Calculated properties

Randomly distributed H interstitials in cubic molybdenum (#229) (12.0 for every 100 atomic sites of the perfect crystal) was studied in PBEsol, where its typical H–H nearest-neighbor distance equals 2.92 Å, its typical nearest-neighbor distance from H to Mo equals 1.83 Å and its typical Mo–Mo nearest-neighbor distance equals 2.66 Å.
Within PBE0-D3(BJ)//ωB97X-D3(BJ), the gas-phase ion-pair formation e⁻ + InMe(PH3) → In(PH3)⁺ + CH3⁻ + e⁻ (remark: not checked against measurements) is found to have a reaction threshold energy from thermochemistry at 0 K of 7.45 eV.
the gas-phase reaction RuO2 → RuO + O was studied in CCSD(T)//PBE0-D3(BJ) (remark: not checked against measurements; a large T1 diagnostic; spin-orbit coupling is treated only roughly), where its ΔHr(T = 298 K) equals 532.2 kJ/mol.
Within r2SCAN+rVV10, the perovskite phase of SrTiO₃ ((110) film at -2% biaxial strain, space group Imm2, pseudocubic axes a ≤ b) (remark: not checked against measurements; functionals disagree on whether it's polar; the cell is polar, so this may be a frozen ferroelectric's response; omits the quantum motion that keeps real SrTiO3 non-polar) is found to have an ionic polarisation using formal charges of 3.2 μC/cm2.